formula & space group & theory & result \\
\hline
Cu$_{2}$BS$_{3}$ & Cc, #9 & r2SCAN meta-GGA & number of electrons in occupied 3d states per Cu atom 9.6; normalized first moment of the occupied Cu 3d projected density of states about E$_{F}$ -2.45 eV; number of electrons in occupied 2p states per B atom 2.3; number of electrons in occupied 3p states per S atom 4.6; normalized first moment of the occupied S 3p projected density of states about E$_{F}$ -4.26 eV \\
SrSnO$_{2}$ & Pmmn, #59 & r²SCAN+rVV10 & number of electrons in occupied 5s states per Sn atom 1.5; band center ε_5s − E$_{VBM}$ of occupied Sn states -4.37 eV; number of electrons in occupied 5p states per Sn atom 1.4; band center ε_5p − E$_{VBM}$ of occupied Sn states -2.09 eV; number of electrons in occupied 2p states per O atom 5.1; band center ε_2p − E$_{VBM}$ of occupied O states -1.72 eV \\
CrNi$_{5}$Sb & P4/mmm, #123 & r2SCAN meta-GGA & number of electrons in occupied 5p states per Sb atom 3.6; normalized first moment of the occupied Sb 5p projected density of states about E$_{F}$ -4.41 eV \\
Rb2Ni2CoS4 & Fmmm & r2SCAN meta-GGA & number of electrons in occupied 4p states per Rb atom 6.0; band center ε_4p − E$_{VBM}$ of occupied Rb states -12.03 eV; number of electrons in occupied 3d states per Ni atom 8.7; band center ε_3d − E$_{VBM}$ of occupied Ni states -2.04 eV; number of electrons in occupied 3d states per Co atom 7.7; band center ε_3d − E$_{VBM}$ of occupied Co states -2.13 eV \\
La2Rh2Al & Cmce & r2SCAN meta-GGA & number of electrons in occupied 3p states per Al atom 2.0; normalized first moment of the occupied Al 3p projected density of states about E$_{F}$ -2.55 eV \\
Tl$_{2}$MgSnS$_{4}$ & I-42m, #121 & r²SCAN+rVV10 & number of electrons in occupied 3p states per S atom 4.8; band center ε_3p − E$_{VBM}$ of occupied S states -2.34 eV \\
La$_{2}$RuCu & Fm-3m, #225 & r2SCAN meta-GGA & number of electrons in occupied 3d states per Cu atom 9.7; normalized first moment of the occupied Cu 3d projected density of states about E$_{F}$ -3.18 eV \\
NiN$_{2}$S$_{2}$ & C2/m, #12 & r²SCAN+rVV10 & number of electrons in occupied 3d states per Ni atom 8.4; band center ε_3d − E$_{VBM}$ of occupied Ni states -3.03 eV; number of electrons in occupied 2p states per N atom 3.0; band center ε_2p − E$_{VBM}$ of occupied N states -6.46 eV; number of electrons in occupied 3p states per S atom 4.3; band center ε_3p − E$_{VBM}$ of occupied S states -3.28 eV \\
La12ZnSi5 & Immm & r2SCAN meta-GGA & number of electrons in occupied 5d states per La atom 2.2; normalized first moment of the occupied La 5d projected density of states about E$_{F}$ -1.37 eV; number of electrons in occupied 4f states per La atom 0.1; normalized first moment of the occupied La 4f projected density of states about E$_{F}$ -1.10 eV; number of electrons in occupied 3d states per Zn atom 9.9; normalized first moment of the occupied Zn 3d projected density of states about E$_{F}$ -6.68 eV \\
C$_{17}$H$_{15}$BrO$_{2}$S & P-1, #2 & r²SCAN+rVV10 & number of electrons in occupied 3p states per S atom 2.7; band center ε_3p − E$_{VBM}$ of occupied S states -5.37 eV; number of electrons in occupied 4p states per Br atom 5.0; band center ε_4p − E$_{VBM}$ of occupied Br states -2.59 eV \\
Sr$_{2}$InSn & P2$_{1}$/m, #11 & r2SCAN meta-GGA & number of electrons in occupied 5s states per In atom 1.5; normalized first moment of the occupied In 5s projected density of states about E$_{F}$ -5.04 eV; number of electrons in occupied 5p states per In atom 2.8; normalized first moment of the occupied In 5p projected density of states about E$_{F}$ -1.28 eV; number of electrons in occupied 5s states per Sn atom 1.5; normalized first moment of the occupied Sn 5s projected density of states about E$_{F}$ -6.93 eV \\
Sc$_{2}$CoAs & P2$_{1}$/m, #11 & r2SCAN meta-GGA & number of electrons in occupied 4p states per As atom 4.1; normalized first moment of the occupied As 4p projected density of states about E$_{F}$ -3.87 eV \\
Cu6Au3Ge & P21/m & r2SCAN meta-GGA & number of electrons in occupied 4p states per Ge atom 3.1; normalized first moment of the occupied Ge 4p projected density of states about E$_{F}$ -4.52 eV \\
C$_{13}$H$_{18}$BrNO$_{2}$ & P2$_{1}$, #4 & r²SCAN+rVV10 & number of electrons in occupied 2p states per N atom 3.6; band center ε_2p − E$_{VBM}$ of occupied N states -7.45 eV; number of electrons in occupied 4p states per Br atom 5.7; band center ε_4p − E$_{VBM}$ of occupied Br states -0.58 eV \\
CaYCu$_{2}$ & P4/mmm, #123 & r2SCAN meta-GGA & number of electrons in occupied 4d states per Y atom 2.5; normalized first moment of the occupied Y 4d projected density of states about E$_{F}$ -1.96 eV; number of electrons in occupied 3d states per Cu atom 9.8; normalized first moment of the occupied Cu 3d projected density of states about E$_{F}$ -3.04 eV \\
La$_{3}$Pd$_{7}$Au$_{2}$ & R-3m, #166 & r2SCAN meta-GGA & number of electrons in occupied 5d states per La atom 2.0; normalized first moment of the occupied La 5d projected density of states about E$_{F}$ -2.92 eV; number of electrons in occupied 4f states per La atom 0.2; normalized first moment of the occupied La 4f projected density of states about E$_{F}$ -2.46 eV; number of electrons in occupied 4d states per Pd atom 9.3; normalized first moment of the occupied Pd 4d projected density of states about E$_{F}$ -2.97 eV \\
Sc2NbC2 & R-3m & r2SCAN meta-GGA & number of electrons in occupied 3d states per Sc atom 1.8; normalized first moment of the occupied Sc 3d projected density of states about E$_{F}$ -2.06 eV; number of electrons in occupied 4d states per Nb atom 3.8; number of electrons in occupied 2p states per C atom 3.3; normalized first moment of the occupied C 2p projected density of states about E$_{F}$ -3.13 eV \\
Ta$_{2}$Ru$_{6}$C & Fm-3m, #225 & r2SCAN meta-GGA & number of electrons in occupied 5d states per Ta atom 3.7; normalized first moment of the occupied Ta 5d projected density of states about E$_{F}$ -2.83 eV; number of electrons in occupied 4d states per Ru atom 7.1; normalized first moment of the occupied Ru 4d projected density of states about E$_{F}$ -2.75 eV; number of electrons in occupied 2p states per C atom 3.1; normalized first moment of the occupied C 2p projected density of states about E$_{F}$ -6.07 eV \\
Sr6NbO8 & Fm-3m & r2SCAN meta-GGA & number of electrons in occupied 4d states per Nb atom 2.9; band center ε_4d − E$_{VBM}$ of occupied Nb states -5.01 eV; number of electrons in occupied 2p states per O atom 5.3; band center ε_2p − E$_{VBM}$ of occupied O states -4.88 eV \\
LaCuIn6 & P4/mmm & r2SCAN meta-GGA & number of electrons in occupied 5d states per La atom 2.0; normalized first moment of the occupied La 5d projected density of states about E$_{F}$ -2.25 eV; number of electrons in occupied 4f states per La atom 0.2; normalized first moment of the occupied La 4f projected density of states about E$_{F}$ -1.03 eV; number of electrons in occupied 3d states per Cu atom 9.7; normalized first moment of the occupied Cu 3d projected density of states about E$_{F}$ -3.49 eV \\
CuNi$_{2}$Te$_{3}$ & P2$_{1}$/m, #11 & r²SCAN+rVV10 & number of electrons in occupied 3d states per Cu atom 9.7; normalized first moment of the occupied Cu 3d projected density of states about E$_{F}$ -3.14 eV; number of electrons in occupied 3d states per Ni atom 8.9; normalized first moment of the occupied Ni 3d projected density of states about E$_{F}$ -2.10 eV; number of electrons in occupied 5s states per Te atom 1.9; normalized first moment of the occupied Te 5s projected density of states about E$_{F}$ -11.75 eV \\
La$_{3}$ZnN & Pm-3m, #221 & r²SCAN+rVV10 & number of electrons in occupied 5d states per La atom 2.1; normalized first moment of the occupied La 5d projected density of states about E$_{F}$ -1.36 eV; number of electrons in occupied 4f states per La atom 0.2; normalized first moment of the occupied La 4f projected density of states about E$_{F}$ -1.79 eV; number of electrons in occupied 3d states per Zn atom 10; normalized first moment of the occupied Zn 3d projected density of states about E$_{F}$ -6.50 eV \\
silver gallium oxide & R3m, #160 & r2SCAN meta-GGA & number of electrons in occupied 4d states per Ag atom 9.8; band center ε_4d − E$_{VBM}$ of occupied Ag states -2.49 eV; number of electrons in occupied 4s states per Ga atom 0.5; band center ε_4s − E$_{VBM}$ of occupied Ga states -5.91 eV; number of electrons in occupied 4p states per Ga atom 0.7; band center ε_4p − E$_{VBM}$ of occupied Ga states -3.89 eV \\
ScHf$_{2}$Ti$_{3}$N$_{6}$ & C2/m, #12 & r2SCAN meta-GGA & number of electrons in occupied 2p states per N atom 4.2; normalized first moment of the occupied N 2p projected density of states about E$_{F}$ -5.36 eV \\
Na$_{3}$Y$_{3}$ThTe$_{8}$ & R-3m, #166 & r²SCAN+rVV10 & number of electrons in occupied 5p states per Te atom 4.7; band center ε_5p − E$_{VBM}$ of occupied Te states -1.67 eV \\
Na2NpBr6 & P42/mnm & r²SCAN+U & number of electrons in occupied 6d states per Np atom 2.2; number of electrons in occupied 5f states per Np atom 3.8; band center ε_5f − E$_{VBM}$ of occupied Np states -1.11 eV; number of electrons in occupied 4p states per Br atom 5.4; band center ε_4p − E$_{VBM}$ of occupied Br states -1.29 eV \\
Rb$_{3}$Tl$_{2}$AgBr$_{6}$ & C2/m, #12 & r²SCAN+rVV10 & number of electrons in occupied 4p states per Rb atom 6.0; band center ε_4p − E$_{VBM}$ of occupied Rb states -9.68 eV; number of electrons in occupied 6s states per Tl atom 2.0; band center ε_6s − E$_{VBM}$ of occupied Tl states -3.32 eV; number of electrons in occupied 6p states per Tl atom 0.9; number of electrons in occupied 4d states per Ag atom 10 \\
CePuI$_{4}$ & Imma, #74 & r²SCAN+U & number of electrons in occupied 5p states per I atom 5.2; normalized first moment of the occupied I 5p projected density of states about E$_{F}$ -4.53 eV \\
HfCrIr2 & P4/mmm & r2SCAN meta-GGA & number of electrons in occupied 5d states per Hf atom 3.0; normalized first moment of the occupied Hf 5d projected density of states about E$_{F}$ -3.37 eV; number of electrons in occupied 3d states per Cr atom 4.8; normalized first moment of the occupied Cr 3d projected density of states about E$_{F}$ -2.15 eV; number of electrons in occupied 5d states per Ir atom 8.0; normalized first moment of the occupied Ir 5d projected density of states about E$_{F}$ -3.06 eV \\
SrPd2AsP & I4mm & r2SCAN meta-GGA & number of electrons in occupied 3p states per P atom 3.8; normalized first moment of the occupied P 3p projected density of states about E$_{F}$ -4.21 eV \\
Ti$_{2}$NiAl$_{3}$ & P6$_{3}$/mmc, #194 & r2SCAN meta-GGA & number of electrons in occupied 3d states per Ti atom 2.9; normalized first moment of the occupied Ti 3d projected density of states about E$_{F}$ -1.54 eV; number of electrons in occupied 3d states per Ni atom 8.9; normalized first moment of the occupied Ni 3d projected density of states about E$_{F}$ -2.30 eV; number of electrons in occupied 3p states per Al atom 2.5; normalized first moment of the occupied Al 3p projected density of states about E$_{F}$ -3.55 eV \\
Th$_{7}$Os$_{3}$ & P6$_{3}$mc, #186 & r2SCAN meta-GGA & number of electrons in occupied 6d states per Th atom 2.8; normalized first moment of the occupied Th 6d projected density of states about E$_{F}$ -2.05 eV; number of electrons in occupied 5f states per Th atom 0.5; normalized first moment of the occupied Th 5f projected density of states about E$_{F}$ -1.64 eV; number of electrons in occupied 5d states per Os atom 6.9; normalized first moment of the occupied Os 5d projected density of states about E$_{F}$ -2.50 eV \\